Simulation summary

- Ni substituting for Al at the Σ5 (310)[001] symmetric tilt grain boundary in CsCl-type IrAl, one solute atom per 0.85 nm²: PBEsol (remark: not checked against measurements) Rice-Wang embrittlement energy per solute atom, signed negative for embrittlers and positive for cohesion enhancers, solute at its lowest-energy site on either fracture surface 1.19 eV
- interstitial B at the metastable form of the coincidence interface of Si-terminated NiSi2(111) with N-terminated TiN(111), area per solute 0.88 nm², supercell with 7:12 surface cells, rotation angle 10.9°, in-plane strains in TiN of -2.8% and -2.8%: r2SCAN (remark: this method missed its lab check; an idealized interface, with no sites tried inside the TiN; the clean interface may be only metastable; the conductor would break within itself first; the fracture surfaces are metastable) Rice-Wang strengthening energy per solute atom (positive = strengthening, negative = embrittling), solute remaining on the NiSi2 surface 0.35 eV, ΔW_sep (solute on the NiSi2 fracture surface) 0.06 J/m2
- Ge at the Ru(0001)/bcc Ta(110) coincidence interface, one impurity atom per 0.76 nm², near-coincidence match of 6:5 surface cells, in-plane rotation 19.5°, misfit accommodated by straining the tantalum 0.2% and -1.8%: PBEsol (remark: the same calculation in r2SCAN missed its lab check; an idealized interface, with no sites tried inside the Ta; the conductor would break within itself first) free-surface minus interface segregation energy per solute atom (Rice-Wang, negative = embrittling), with the solute on the Ta fracture surface -0.43 eV
- Pd at the Mo(110)/TaN(0001) coincidence interface with Ta-terminated WC-type TaN, area per solute 1.05 nm², supercell with 15:14 surface cells, rotation angle 0.4°, in-plane strains in TaN of 1.4% and -0.7%: PBEsol (remark: the same calculation in r2SCAN missed its lab check; an idealized interface, with no sites tried inside the TaN) free-surface minus interface segregation energy per solute atom (Rice-Wang, negative = embrittling), with the solute on the Mo fracture surface -0.50 eV
- tin at the [1-10] tilt Σ3 (111) symmetric coincidence-site-lattice grain boundary in BCC W, solute coverage of one atom per 0.70 nm²: r2SCAN (remark: only its sign was checked against measurements) change in Griffith work of interfacial separation per solute atom (Rice-Wang, negative if embrittling), solute kept at the site where cleavage finds it -1.81 eV, ΔW_sep per unit area, no solute redistribution after cleavage -0.42 J/m2
- Mn substituting for Si at the Σ5 (310)[001] symmetric tilt grain boundary in fluorite NiSi2, one solute atom per 0.92 nm²: RPBE (remark: not checked against measurements; may depend strongly on the coverage; the fracture surfaces are metastable; the cut leaves faces that lie above the crystal's plain ones) change in Griffith work of interfacial separation per solute atom (Rice-Wang, negative if embrittling), solute kept at the site where cleavage finds it 0.32 eV
- Sc at a Σ17(530)[001] STGB of bcc Mo, solute coverage of one atom per 0.87 nm²: RPBE (remark: only its sign in r2SCAN was checked against measurements) Rice-Wang embrittlement energy per solute atom, signed negative for embrittlers and positive for cohesion enhancers, solute at its lowest-energy site on either fracture surface -1.11 eV
- Cl substituting for Ni at the coincidence interface of Si-terminated NiSi2(111) with Ta-terminated WC-type TaN(0001), one solute atom per 0.88 nm², matched at 7:12 surface cells, rotated by 10.9°, TaN strained by -1% and -1%: r2SCAN (remark: this method missed its lab check; an idealized interface, with no sites tried inside the TaN; the host has moments that may be an artifact; the conductor would break within itself first) Rice-Wang strengthening energy per solute atom (positive = strengthening, negative = embrittling), solute remaining on the NiSi2 surface -2.95 eV, ΔW_sep (solute on the NiSi2 fracture surface) -0.54 J/m2
- O at the Cu(111)/β-Si3N4(0001) coincidence interface, area per solute 0.50 nm², supercell with 9:1 surface cells, rotation angle 0°, in-plane strains in Si3N4 of -0.3% and -0.3%: PBEsol (remark: the same calculation in r2SCAN missed its lab check; an idealized interface, with no sites tried inside the Si3N4; the fracture surfaces are metastable; the conductor would break within itself first; includes a transfer of charge that parted faces wouldn't have) Rice-Wang strengthening energy per solute atom (positive = strengthening, negative = embrittling), solute remaining on the Si3N4 surface 1.02 eV
- Ru substituting for Al at the Σ3 (112)[1-10] symmetric tilt grain boundary in L12 Al3Sc, one solute atom per 1.64 nm²: PBEsol (remark: not checked against measurements; the cut leaves faces that lie above the crystal's plain ones) change in Griffith work of interfacial separation per solute atom (Rice-Wang, negative if embrittling), solute kept at the site where cleavage finds it 1.41 eV
- Hf at the Cu(111)/bilayer graphene coincidence interface, one solute atom per 0.66 nm², matched at 12:13 surface cells, rotated by 16.1°, graphene strained by -1.5% and -1.5%: r2SCAN+rVV10 (remark: the same calculation in r2SCAN missed its lab check; an idealized interface, with no sites tried inside the graphene) Rice–Wang ΔW_sep per solute atom (solute on the graphene fracture surface, < 0 if embrittling) 5.57 eV, change in the work of separation per unit area with the solute on the graphene fracture surface 1.36 J/m2
- Co substituting for Ru at the RuAl(110)/Si-terminated 3C-SiC(111) coincidence interface, area per solute 1.64 nm², supercell with 13:20 surface cells, rotation angle 16.1°, in-plane strains in SiC of 0.8% and -1.3%: RPBE (remark: the same calculation in r2SCAN missed its lab check; an idealized interface, with no sites tried inside the SiC; includes a transfer of charge that parted faces wouldn't have) Rice-Wang strengthening energy per solute atom (positive = strengthening, negative = embrittling), solute remaining on the SiC surface 0.66 eV
- Ge at the coincidence interface of Rh(111) with N-terminated TiN(111), one solute atom per 1.00 nm², matched at 16:13 surface cells, rotated by 13.9°, TiN strained by -0.4% and -0.4%: PBEsol (remark: the same calculation in r2SCAN missed its lab check; an idealized interface, with no sites tried inside the TiN) Rice-Wang strengthening energy per solute atom (positive = strengthening, negative = embrittling), solute remaining on the TiN surface -0.85 eV
- substitutional Al on an Mo site at the coincidence interface between tetragonal MoSi2(110) and Ru(0001), one impurity atom per 1.24 nm², near-coincidence match of 7:19 surface cells, in-plane rotation 4.2°, misfit accommodated by straining the ruthenium 1.6% and 1.3%: RPBE (remark: the same calculation in r2SCAN missed its lab check; an idealized interface, with no sites tried inside the Ru; a lower structure may exist; a lower, rearranged form isn't counted; the conductor would break within itself first) Rice-Wang strengthening energy per solute atom (positive = strengthening, negative = embrittling), solute remaining on the MoSi2 surface -0.81 eV
- Si_Hf at the (-111) twin boundary in monoclinic HfO2, charge state 0, one solute atom per 1.32 nm²: DD-PBE0 (remark: not checked against measurements) Rice-Wang embrittlement energy per solute atom, signed negative for embrittlers and positive for cohesion enhancers, solute at its lowest-energy site on either fracture surface 0.08 eV
- vanadium at the coincidence-lattice interface between the (111) face of Cu and the (0001) face of Ru, one impurity atom per 0.72 nm², near-coincidence match of 13:12 surface cells, in-plane rotation 16.1°, misfit accommodated by straining the ruthenium -2.7% and -2.7%: RPBE (remark: the same calculation in r2SCAN missed its lab check; an idealized interface, with no sites tried inside the Ru; the conductor would break within itself first) free-surface minus interface segregation energy per solute atom (Rice-Wang, negative = embrittling), with the solute on the Ru fracture surface 0.39 eV
- Ge at the Σ17(410)[001] STGB in fcc Cu, solute coverage of one atom per 0.79 nm²: RPBE (remark: only its sign in r2SCAN was checked against measurements) change in Griffith work of interfacial separation per solute atom (Rice-Wang, negative if embrittling), solute kept at the site where cleavage finds it -0.36 eV
- Mg_Ni substitutional defect at the (011) twin boundary in MnP-type NiSi, solute coverage of one atom per 0.66 nm²: PBEsol (remark: not checked against measurements) Rice-Wang embrittlement energy per solute atom, signed negative for embrittlers and positive for cohesion enhancers, solute at its lowest-energy site on either fracture surface -1.63 eV
- Hf at the (10-12)[1-210] symmetric tilt grain boundary in hcp Ru, one solute atom per 0.69 nm²: PBEsol (remark: only its sign in r2SCAN was checked against measurements) Rice-Wang embrittlement energy per solute atom, signed negative for embrittlers and positive for cohesion enhancers, solute at its lowest-energy site on either fracture surface -0.31 eV
- aluminum substituted on an Si site at the coincidence interface of Pnma NiSi(010) with Ta-terminated TaN(0001) in the WC structure, area per solute 1.42 nm², supercell with 5:19 surface cells, rotation angle 7.4°, in-plane strains in TaN of 3.5% and -3%: RPBE (remark: the same calculation in r2SCAN missed its lab check; an idealized interface, with no sites tried inside the TaN; the conductor would break within itself first) Rice-Wang strengthening energy per solute atom (positive = strengthening, negative = embrittling), solute remaining on the NiSi surface -0.34 eV
- Si substituting for Cu at the coincidence interface of Al-terminated θ-CuAl2(001) with Ti(0001), one impurity atom per 1.08 nm², near-coincidence match of 3:15 surface cells, in-plane rotation 15°, misfit accommodated by straining the titanium 0.1% and -3.6%: r2SCAN (remark: this method missed its lab check; an idealized interface, with no sites tried inside the Ti; the partner has distorted; the host has moments that may be an artifact; the interface was relaxed in a higher electronic state; the conductor would break within itself first; the fracture surfaces are metastable) Rice-Wang strengthening energy per solute atom (positive = strengthening, negative = embrittling), solute remaining on the CuAl2 surface 1.20 eV, ΔW_sep (solute on the CuAl2 fracture surface) 0.18 J/m2
- Ti at the coincidence interface of Ir(111) with Ta-terminated WC-type TaN(0001), one solute atom per 1.02 nm², matched at 16:13 surface cells, rotated by 13.9°, TaN strained by 2.7% and 2.7%: PBEsol (remark: the same calculation in r2SCAN missed its lab check; an idealized interface, with no sites tried inside the TaN; the conductor would break within itself first) Rice-Wang strengthening energy per solute atom (positive = strengthening, negative = embrittling), solute remaining on the TaN surface 2.61 eV
- ruthenium at the coincidence-lattice interface between the (111) face of Rh and the (0001) face of Ti, one impurity atom per 1.00 nm², near-coincidence match of 16:13 surface cells, in-plane rotation 13.9°, misfit accommodated by straining the titanium 1.6% and 1.6%: RPBE (remark: the same calculation in r2SCAN missed its lab check; an idealized interface, with no sites tried inside the Ti; a lower structure may exist; the conductor would break within itself first) free-surface minus interface segregation energy per solute atom (Rice-Wang, negative = embrittling), with the solute on the Rh fracture surface -0.21 eV
- chlorine at the coincidence-lattice interface between the (111) face of Cu and the (110) face of W, one impurity atom per 1.11 nm², near-coincidence match of 10:8 surface cells, in-plane rotation 5.3°, misfit accommodated by straining the tungsten -0.3% and -2.3%: r2SCAN (remark: this method missed its lab check; an idealized interface, with no sites tried inside the W; the conductor would break within itself first) free-surface minus interface segregation energy per solute atom (Rice-Wang, negative = embrittling), with the solute on the Cu fracture surface -3.63 eV, ΔW_sep (solute on the Cu fracture surface) -0.53 J/m2
- Fe-segregated Mo(001)/TiN(001) coincidence interface, area per solute 0.79 nm², supercell with 8:9 surface cells, rotation angle 45°, in-plane strains in TiN of -0.7% and -0.7%: RPBE (remark: the same calculation in r2SCAN missed its lab check; an idealized interface, with no sites tried inside the TiN) Rice-Wang strengthening energy per solute atom (positive = strengthening, negative = embrittling), solute remaining on the TiN surface 3.61 eV
- Pd impurity at the Sigma 11 (113) symmetric tilt boundary about [1-10] in fcc Ir, solute coverage of one atom per 0.86 nm²: r2SCAN (remark: only its sign was checked against measurements) change in Griffith work of interfacial separation per solute atom (Rice-Wang, negative if embrittling), solute kept at the site where cleavage finds it -0.72 eV, ΔW_sep per unit area, no solute redistribution after cleavage -0.13 J/m2
- Co substituting for Cu at the coincidence interface of Al-terminated θ-CuAl2(001) with TiN(001), one solute atom per 0.72 nm², matched at 1:4 surface cells, rotated by 0°, TiN strained by 0.3% and 0.3%: PBEsol (remark: the same calculation in r2SCAN missed its lab check; an idealized interface, with no sites tried inside the TiN) Rice-Wang strengthening energy per solute atom (positive = strengthening, negative = embrittling), solute remaining on the CuAl2 surface 0.24 eV
- carbon substituted on a Si site at the CSL interface between C54-type TiSi2(001) and Ru(0001), 0.79 nm² of interface per impurity atom, 1:3 surface cell coincidence, in-plane misorientation 29.9°, Ru slab strained by 2% and 1.4%, a axis shortest and c axis longest: r2SCAN (remark: this method missed its lab check; an idealized interface, with no sites tried inside the Ru; may depend strongly on the coverage; the conductor would break within itself first) free-surface minus interface segregation energy per solute atom (Rice-Wang, negative = embrittling), with the solute on the Ru fracture surface -1.96 eV, ΔW_sep (solute on the Ru fracture surface) -0.40 J/m2
- Cl in place of Ni at the NiAl(110)/AlN(000-1) (wurtzite, N-terminated) coincidence interface, area per solute 0.93 nm², supercell with 8:11 surface cells, rotation angle 12.4°, in-plane strains in AlN of 3.7% and -2.7%: RPBE (remark: the same calculation in r2SCAN missed its lab check; an idealized interface, with no sites tried inside the AlN; a lower, rearranged form isn't counted; the conductor would break within itself first) Rice-Wang strengthening energy per solute atom (positive = strengthening, negative = embrittling), solute remaining on the NiAl surface -1.96 eV
- Ag at the coincidence interface of Cu(111) with two sheets of 2H-MoS2, area per solute 1.04 nm², supercell with 19:12 surface cells, rotation angle 6.6°, in-plane strains in MoS2 of -0.2% and -0.2%: r2SCAN+rVV10 (remark: the same calculation in r2SCAN missed its lab check; an idealized interface, with no sites tried inside the MoS2) free-surface minus interface segregation energy per solute atom (Rice-Wang, negative = embrittling), with the solute on the Cu fracture surface -0.35 eV, ΔW_sep (solute on the Cu fracture surface) -0.05 J/m2
- Ta at the coincidence interface of Mo(110) with Ti(0001), one solute atom per 1.05 nm², matched at 15:14 surface cells, rotated by 0.4°, Ti strained by 1.4% and -0.6%: PBEsol (remark: the same calculation in r2SCAN missed its lab check; an idealized interface, with no sites tried inside the Ti; the partner has distorted) free-surface minus interface segregation energy per solute atom (Rice-Wang, negative = embrittling), with the solute on the Mo fracture surface -0.12 eV
- Ta at the Ru(0001)/bilayer graphene coincidence interface, one solute atom per 0.82 nm², matched at 13:16 surface cells, rotated by 13.9°, graphene strained by -1% and -1%: rev-vdW-DF2 (remark: the same calculation in r2SCAN missed its lab check; an idealized interface, with no sites tried inside the graphene) Rice–Wang ΔW_sep per solute atom (solute on the graphene fracture surface, < 0 if embrittling) 7.85 eV